Computed values

| Crystal | Symmetry | System | Theory | Remark | Result |
|---|---|---|---|---|---|
| Zr4Te5S | C2/m, #12 | -3% (010) biaxial strain | DFT (r2SCAN) | - | longest distance from S to its first shell of neighbours 2.585 Å; strain normal to the (010) plane 1.761 % |
| titanium niobium molybdenum sulfide Ti2NbMoS8 | Pmm2, #25 | under uniaxial strain of +1% in the [100] direction | r2SCAN+rVV10 | - | longest distance from S to its first shell of neighbours 2.477 Å; mean transverse strain -0.214 % |
| SbS2 | C2/m, #12 | -1.5% (001) biaxial strain | r2SCAN+D3(BJ) | - | longest distance from S to its first shell of neighbours 2.718 Å; strain normal to the (001) plane 2.121 % |
| indium sulfide In3S4 | Cmmm, #65 | under uniaxial strain of -2% in the [010] direction | DFT (r2SCAN) | - | longest distance from S to its first shell of neighbours 2.749 Å; mean transverse strain 0.571 % |
| TiPt3S3Te4Se | Cm, #8 | +1.6% (100) biaxial strain | r2SCAN+D3(BJ) | - | longest distance from S to its first shell of neighbours 2.456 Å; strain normal to the (100) plane -2.316 % |
| Fe4Sb4Se3S | P1, #1 | P = 20 GPa | DFT (r2SCAN) | - | longest distance from S to its first shell of neighbours 2.195 Å; change in volume -11.61 % |
| Mo2Re2SSe7 | Cm, #8 | under uniaxial strain of +0.8% in the [001] direction | r2SCAN+D3(BJ) | - | longest distance from S to its first shell of neighbours 2.390 Å; mean transverse strain -0.215 % |
| Ba2YInAg2S2Se4 | C2/m, #12 | under uniaxial strain of +0.75% in the [100] direction | hybrid DFT (HSE06) | - | longest distance from S to its first shell of neighbours 3.142 Å; mean transverse strain -0.174 % |
| Sc5SeS4 | Immm, #71 | under uniaxial strain of -1% in the [100] direction | DFT (r2SCAN) | - | longest distance from S to its first shell of neighbours 2.638 Å; mean transverse strain 0.323 % |
| Zn6S2Te3Se | P1, #1 | P = 2 GPa | hybrid DFT (HSE06) | - | longest distance from S to its first shell of neighbours 2.382 Å; change in volume -3.177 % |
| SrAg2GeS2Se2 | P1, #1 | -1% (010) biaxial strain | DFT (r2SCAN) | doubtful: the result may have an error that comes from the set-up or the analysis | longest distance from S to its first shell of neighbours 2.818 Å |
| magnesium nickel platinum sulfide Mg4NiPtS8 | C2/m, #12 | under uniaxial strain of +0.8% in the [100] direction | DFT (r2SCAN) | - | longest distance from S to its first shell of neighbours 2.601 Å; mean transverse strain -0.266 % |
| C12H12S4 | P21/c, #14 | P = 2 GPa | r2SCAN+D3(BJ) | - | longest distance from S to its first shell of neighbours 1.762 Å; change in volume -9.462 % |
| cadmium mercury sulfide Cd3Hg2S5 | Imm2, #44 | +1.5% (001) biaxial strain | hybrid DFT (HSE06) | - | longest distance from S to its first shell of neighbours 2.573 Å; strain normal to the (001) plane -2.206 % |
| Li2HgGeS2Se2 | Fmm2, #42 | - | hybrid DFT (HSE06) | - | longest distance from S to its first shell of neighbours 2.623 Å |
| C22H24S2 | P-1, #2 | P = 0.5 GPa | HSE06+D3 | - | longest distance from S to its first shell of neighbours 1.733 Å; change in volume -4.149 % |
| Ag5SbS4 | C2/m | -1% uniaxial strain along [100] | DFT (r2SCAN) | - | longest distance from S to its first shell of neighbours 2.907 Å; mean transverse strain 0.447 % |
| Sb2AsS2 | C2/m | +0.75% biaxial strain in the (001) plane | HSE06+D3 | - | longest distance from S to its first shell of neighbours 2.699 Å; strain normal to the (001) plane -0.489 % |
| SeS | P1, #1 | +2% (001) biaxial strain | HSE06+D3 | - | longest distance from S to its first shell of neighbours 2.206 Å; strain normal to the (001) plane -0.221 % |
| SO2 | Aea2, #41 | under uniaxial strain of -2% in the [010] direction | HSE06+D3 | - | longest distance from S to its first shell of neighbours 1.423 Å; mean transverse strain 0.594 % |
| Li2CuSbS4 | Pc, #7 | +1% (001) biaxial strain | DFT (r2SCAN) | - | longest distance from S to its first shell of neighbours 2.482 Å; strain normal to the (001) plane -0.851 % |
| Bi2S3 | P31c | +1.6% biaxial strain in the (0001) plane | hybrid DFT (HSE06) | doubtful: two programs disagree under PBEsol | longest distance from S to its first shell of neighbours 2.962 Å |
| NbW2S3Te3 | Cm | +2.4% biaxial strain in the (100) plane | r2SCAN+D3(BJ) | - | longest distance from S to its first shell of neighbours 2.466 Å; strain normal to the (100) plane -2.346 % |
| CuAg3Zn2Si2S8 | P1, #1 | under uniaxial strain of +1% in the [010] direction | DFT (r2SCAN) | - | longest distance from S to its first shell of neighbours 2.580 Å; mean transverse strain -0.345 % |
| C4H6N2S2Sn | Pmmn, #59 | - | HSE06+D3 | - | longest distance from S to its first shell of neighbours 1.594 Å |
| Ag2CdSnTeS2Se | Cm, #8 | under uniaxial strain of +1.2% in the [010] direction | hybrid DFT (HSE06) | - | longest distance from S to its first shell of neighbours 2.619 Å; mean transverse strain -0.392 % |
| S | C2/c, #15 | +0.75% (100) biaxial strain | HSE06+D3 | - | longest distance from S to its first shell of neighbours 2.054 Å; strain normal to the (100) plane -1.232 % |
| C5H4Br2OS2 | C2/c | at 4 GPa | r2SCAN+D3(BJ) | - | longest distance from S to its first shell of neighbours 1.760 Å; change in volume -16.24 % |
| Sn5STe4 | Imm2 | at 6 GPa | DFT (PBEsol) | - | longest distance from S to its first shell of neighbours 2.893 Å; change in volume -10.70 % |
| Hf3SSe3Te2 | Cm | +0.8% biaxial strain in the (100) plane | r2SCAN+D3(BJ) | - | longest distance from S to its first shell of neighbours 2.536 Å; strain normal to the (100) plane -0.778 % |
| orpiment (As2S3) | P21/c, #14 | +1% (010) biaxial strain | r2SCAN+D3(BJ) | - | longest distance from S to its first shell of neighbours 2.299 Å; strain normal to the (010) plane -0.448 % |
| Pb8S5SeTe2 | P2/m, #10 | under uniaxial strain of +1.5% in the [001] direction | hybrid DFT (HSE06) | - | longest distance from S to its first shell of neighbours 3.075 Å; mean transverse strain -0.461 % |